## hydroxylated monoclinic HfO2(001) surface (7.6 bridging OH/nm²), surface O atom (bonded to Mo of the adsorbate; 4.3 Å above the adsorbate-free surface's top heavy atom) beside reacted MoF6 (split into F5MoO (with O from the slab, on Hf) and F (on Hf)), coverage 0.95 per nm²
r2SCAN on r2SCAN+rVV10 geometries results
remark: other products may be lower
Bader charge of O (ground state): -0.70 e